Simulation summary

| Formula | Case | Theory | Remark | Relative energy of the substitutional Sn–vacancy pair on Rh sites, referenced to the most stable Sn state there [eV] |
|---|---|---|---|---|
| lateral Sn diffusion within the coincidence-lattice interface of Rh(111) on Ti-terminated TiN(111) | 16:13 lattice match, 13.9° rotation, strains of -0.4% and -0.4% in TiN | RPBE | the same calculation in r2SCAN missed its lab check; an idealized interface; metastable, as the host can rebuild around the defect | 1.13 |